orthorhombic SiS2, +3% uniaxial strain along [100], other dimensions held | rVV10 | E(ε) − E(0) 1.084 meV atom⁻¹ | uniaxial stress σ (positive in tension) 0.447 GPa
cesium thallium oxide CsTlO2 [R-3m], -2.25% biaxial strain in the (0001) plane, other dimensions held | LDA | E(ε) − E(0) 13.20 meV atom⁻¹ | average in-plane stress (σxx + σyy)/2 (tensile > 0) -5.740 GPa
CsHO [Cmc21], -3% biaxial strain in the (001) plane | r²SCAN | E(ε) − E(0) 3.584 meV atom⁻¹ | average in-plane stress (σxx + σyy)/2 (tensile > 0) -1.065 GPa
InAl2N3 [I-4m2], +1.5% uniaxial strain along [110] | PET-MAD-S 1.6 (machine-learned potential) | E(ε) − E(0) 1.415 meV atom⁻¹ | uniaxial stress σ (positive in tension) 2.568 GPa